DFT results

Crystal  Space group  Case  Functional  Remark  Specific surface energy [J/m²]
(11-22) Ta2CuZn3 surface  P6_3/mmc  -  DFT (r2SCAN)  -  2.17
(20-21) Zr4BeB7 surface  P-6m2  -  DFT (r2SCAN)  -  2.91
(101) Hf2Al3 surface  Fdd2  -  DFT (r2SCAN)  -  1.93
(021) MgNbB4 surface  Pmmm  -  DFT (r2SCAN)  -  2.48
(001) Li2AuAlAs2 surface  Pna2_1  another cut  DFT (r2SCAN)  may be polar  0.56
(1-30) Cs3Fe2AuAl2H12 surface  P-1  no spin  r2SCAN+rVV10  -  0.25
ZrSi2  P42/nmc  (203) surface  DFT (r2SCAN)  -  1.73
(100) La3In2Ga3O12 surface  Ia-3d  -  DFT (r2SCAN)  -  1.39
(211) TlGdTi2O6 surface  Pmn2_1  -  DFT (r2SCAN)  -  0.66
(ClF2)(PF6)  Pcca  (111) surface  r2SCAN+rVV10  -  0.18
Cs5RbIn2Bi2As2  C2  (011) surface  r2SCAN+rVV10  may be polar  0.28
(109) Pd3CuZn5 surface  I4mm  -  DFT (r2SCAN)  -  1.33
(001) Ag2Be9S10 surface  P-4m2  -  DFT (r2SCAN)  -  0.78
(100) Y15Bi4Mg5AsSe15 surface  P4/mmm  -  r2SCAN+rVV10  -  0.54
(010) RhSbAs surface  P2_1/c  -  DFT (r2SCAN)  -  1.13
(102) TaWSi4 surface  P4/mmm  -  r2SCAN+rVV10  -  2.62
Be2Ge3O8  Pmn21  (010) surface  DFT (r2SCAN)  -  0.62
(0001) Ta2Si2P5 surface  R3m  -  r2SCAN+rVV10  -  0.16
(112) ZnAl2SnSb4 surface  I-42m  -  DFT (r2SCAN)  may be polar  0.70
(211) Fe2CoRh surface  Fm-3m  -  DFT (r2SCAN)  -  2.51
(100) TiGe3O8 surface  Cmmm  -  DFT (r2SCAN)  -  1.09
YAgO2  R-3m  (01-12) surface  DFT (r2SCAN)  -  0.78
(20-1) MnPtO4 surface  P2/m  -  DFT (r2SCAN)  may be polar  1.52
(11-20) TlPbZrTaO6 surface  R3m  -  DFT (r2SCAN)  -  0.94
(112) Ta4WAs5 surface  I4_1  -  r2SCAN+rVV10  -  2.14
(100) Nb12Ge3Sb surface  Fm-3  -  DFT (r2SCAN)  -  2.18
(100) GdBiCr2O6 surface  Pmc2_1  -  DFT (r2SCAN)  may be polar  1.38
(201) MnCoSi3 surface  Pbcn  no spin  DFT (r2SCAN)  -  2.31
(110) Ni2GaO4 surface  Pmma  -  DFT (r2SCAN)  may be polar  1.42
(012) YTaRhIrSb2 surface  I2_12_12_1  -  DFT (r2SCAN)  -  1.63
(10-14) B6TeO12 surface  R-3  -  DFT (r2SCAN)  -  0.59
(100) Hf2IrAl3 surface  Ama2  -  DFT (r2SCAN)  -  2.01